Simulation summary

[PBE0-D3(BJ)//ωB97X-D3(BJ)] reactant complex of the gas-phase protolysis Cu(iPr-amd) + HI → CuI + HiPr-amd, singlet; HiPr-amd: N,N'-diisopropylacetamidine, iPr-amd: N,N'-diisopropylacetamidinate (remark: not checked against measurements): enthalpy minus the summed enthalpies of the isolated reactants, all at 298 K = -110.2 kJ mol⁻¹
[ωB97M-V//ωB97X-D3(BJ)] gaseous CoF(CO)2, name: dicarbonylfluorocobalt (remark: spin-contaminated): negative-ion energy change on relaxing from the neutral's geometry = -0.28 eV
[PBE0-D3(BJ)//ωB97X-D3(BJ)] gaseous Co(SiCl3)(CO)3, name: tricarbonyl(trichlorosilyl)cobalt (remark: not checked against measurements; the double hybrid and the other functionals disagree): vertical ionization energy = 8.27 eV, adiabatic IE = 7.51 eV, electron affinity E(optimized neutral) − E(optimized anion) = 2.95 eV, anion vertical detachment energy = 3.69 eV
[PBE0-D3(BJ)//ωB97X-D3(BJ)] dissociation of SnI3 into SnI2 and I in the gas phase (remark: not checked against measurements): bond dissociation energy D_0 = 1.15 eV
[RPBE//rev-vdW-DF2] the reaction CH2CH* → CH2* + CH* on Al/Sc-terminated Al3Sc(111): E_a from the adsorbed reactant = 0.98 eV
[DFT-r2SCAN] wurtzite BeO, fluorine dopant on an oxygen site (remark: this charge state isn't settled): d_min(F–Be), q = -3 = 1.52 Å, magnitude of the F displacement from its lattice site for defect charge -3 = 1.12 Å
[CCSD(T)//ωB97X-D3(BJ)] gaseous RuO2I, name: iododioxoruthenium (remark: not checked against measurements): vertical ionization energy = 9.66 eV, electron affinity E(optimized neutral) − E(optimized anion) = 3.41 eV
[r2SCAN+rVV10] Si2Cl6 adsorbed on a bare TiN(100) slab, non-dissociative adsorption, θ = 0.86 nm⁻² (remark: this method missed its lab check; partly dissociated, with a bond stretched by over 18%): adsorption energy, negative when adsorption is favourable = -3.06 eV